Simulation summary

PdAl2 (Fm-3m), (110)-plane biaxial strain: -1.5%, cell clamped out of plane by HSE06 -> density of states within about 0.2 eV of the Fermi energy 0.322 states/eV per atom, ⟨v_F⟩ 12.52 10⁵ m/s, strain energy E_s 6.820 meV per atom, mean in-plane normal stress in the tension-positive convention -4.369 GPa
Mn6FeGaO2 (Fm-3m) by LDA+U -> density of states within about 0.2 eV of the Fermi energy 0.575 states/eV per atom, degree of spin polarisation around E_F 2.11 %, largest single-site spin moment (m_max) 3.966 μB
Sr2Zn3Al5 (P-4m2), -1.5% (110) biaxial strain by PBEsol+D3(BJ) (remark: doubtful) -> density of states within about 0.2 eV of the Fermi energy 0.345 states/eV per atom
ScPb (Pnma) by r2SCAN -> density of states within about 0.2 eV of the Fermi energy 0.610 states/eV per atom, Hill shear modulus 25.20 GPa, Young's modulus (Voigt–Reuss–Hill average) 67.12 GPa, polycrystalline Poisson's ratio ν (Hill average) 0.332, aggregate compressional wave velocity V_P 3.474 km s⁻¹, transverse elastic wave velocity in the polycrystal 1.743 km s⁻¹
TiVO4 (I-4m2) by AM05 -> density of states within about 0.2 eV of the Fermi energy 0.529 states/eV per atom, degree of spin polarisation around E_F 89.18 %, largest single-site spin moment (m_max) 0.901 μB
Ru7IrNi2 (P3m1) by r2SCAN -> density of states within about 0.2 eV of the Fermi energy 0.904 states/eV per atom
Ta4Nb5 (P-3m1) by HSE06 -> density of states within about 0.2 eV of the Fermi energy 1.094 states/eV per atom
IrMn8 (I4/mmm) by r2SCAN (remark: not the ground state; doubtful: two programs disagree under PBEsol) -> density of states within about 0.2 eV of the Fermi energy 1.349 states/eV per atom
PtAu5 (P-62m), ε_[1-100] = -2%, uniaxial by PBEsol -> density of states within about 0.2 eV of the Fermi energy 0.328 states/eV per atom, uniaxial stress (tension positive) -3.659 GPa
Nb4Cu3Rh (Pmmm), keeping the Nb4Ir3Rh lattice by SCAN+rVV10 -> density of states within about 0.2 eV of the Fermi energy 0.852 states/eV per atom
ε-Cu3Sn (Pmmn) by optPBE-vdW -> density of states within about 0.2 eV of the Fermi energy 0.278 states/eV per atom
Zr2MnNi2 (Immm) by r2SCAN -> density of states within about 0.2 eV of the Fermi energy 0.969 states/eV per atom, degree of spin polarisation around E_F -16.93 %, largest single-site spin moment (m_max) 3.597 μB
W3B4 (Immm) by PBEsol -> density of states within about 0.2 eV of the Fermi energy 0.375 states/eV per atom
TaNiGa (Cmcm), -1% (010) biaxial strain by PBEsol -> density of states within about 0.2 eV of the Fermi energy 0.444 states/eV per atom, strain energy E_s 1.774 meV per atom, mean in-plane normal stress in the tension-positive convention -1.932 GPa
AlNi5 (Cmmm) by PBEsol -> density of states within about 0.2 eV of the Fermi energy 1.156 states/eV per atom, degree of spin polarisation around E_F -41.31 %, largest single-site spin moment (m_max) 0.263 μB
B2 W0.5Mo0.5, +1% (001) biaxial strain by r2SCAN -> density of states within about 0.2 eV of the Fermi energy 0.478 states/eV per atom, ⟨v_F⟩ 6.400 10⁵ m/s, strain energy E_s 5.171 meV per atom, mean in-plane normal stress in the tension-positive convention 5.549 GPa
Pd2CuSn (P4/mmm) by vdW-DF-C09 -> density of states within about 0.2 eV of the Fermi energy 0.419 states/eV per atom, ⟨v_F⟩ 6.450 10⁵ m/s
Sc3CoGa3Ge2 (P-62m), +1.5% uniaxial strain along [1-100], other dimensions held by AM05 -> density of states within about 0.2 eV of the Fermi energy 0.333 states/eV per atom
IrGe (P6_3mc) by optB88-vdW -> density of states within about 0.2 eV of the Fermi energy 0.578 states/eV per atom, ⟨v_F⟩ 5.399 10⁵ m/s, energy relative to the Pnma phase 480.1 meV per atom
InGa2 (I4/mmm), +1% (001) biaxial strain by LDA (VWN) -> density of states within about 0.2 eV of the Fermi energy 0.424 states/eV per atom, ⟨v_F⟩ 12.95 10⁵ m/s
PbPd6Bi (P4/mmm) by HSE06 (remark: doubtful) -> density of states within about 0.2 eV of the Fermi energy 0.312 states/eV per atom
ScZrBi (I4/mmm), -1.5% (110) biaxial strain by LDA (VWN) -> density of states within about 0.2 eV of the Fermi energy 1.091 states/eV per atom
Co2WAl3 (P-4m2) by SCAN+rVV10 -> density of states within about 0.2 eV of the Fermi energy 0.887 states/eV per atom
Pt4MgGa5 (Cm), ε_[001] = -1%, uniaxial by HSE06 -> density of states within about 0.2 eV of the Fermi energy 0.214 states/eV per atom, strain energy E_s 0.761 meV per atom, uniaxial stress (tension positive) -1.446 GPa
MgGa2Te4 (I422), at 4 GPa by WC -> density of states within about 0.2 eV of the Fermi energy 0.089 states/eV per atom
TaAsSe (Immm), keeping the TaAsTe lattice by r²SCAN+SOC -> density of states within about 0.2 eV of the Fermi energy 0.474 states/eV per atom
SnVMoS6 (P3m1), at 4 GPa by r²SCAN+SOC -> density of states within about 0.2 eV of the Fermi energy 0.274 states/eV per atom, largest single-site spin moment (m_max) 1.265 μB, largest absolute orbital contribution to an atom's magnetic moment 0.017 μB
CoPtPdSi3 (P4mm) by r2SCAN -> density of states within about 0.2 eV of the Fermi energy 0.472 states/eV per atom
Fe3Co3Ni2 (Fmmm), on the lattice of Fe3Co3Pd2 by HSE06 -> density of states within about 0.2 eV of the Fermi energy 0.288 states/eV per atom, degree of spin polarisation around E_F -18.12 %, largest single-site spin moment (m_max) 3.400 μB
ordered Sn2.5Si0.5C2 (R3m), at 2 GPa by MS-PBEl (remark: doubtful: the k-mesh, or the interpolation on it, may be too coarse) -> density of states within about 0.2 eV of the Fermi energy 0.360 states/eV per atom
Fe5Zn (Cmmm) by vdW-DF-cx -> density of states within about 0.2 eV of the Fermi energy 0.800 states/eV per atom, degree of spin polarisation around E_F -3.84 %, largest single-site spin moment (m_max) 2.288 μB
Y3Zn2In3 (P-62m) by optPBE-vdW -> density of states within about 0.2 eV of the Fermi energy 0.616 states/eV per atom